DFT results

| compound | symmetry | system | functional | remark | net spin on all the Hf atoms [electrons] | net spin on all the N atoms [electrons] | net spin on all the Nb atoms [electrons] | net spin on all the O atoms [electrons] |
|---|---|---|---|---|---|---|---|---|
| monoclinic HfO2 | P21/c | Nb on Hf's site next to interstitial N, charge -1, spin 1/2, about C1 symmetry | r2SCAN on HSE06 geometries | this charge is never the stable one | 0.04 | 0.02 | 0.77 | 0.16 |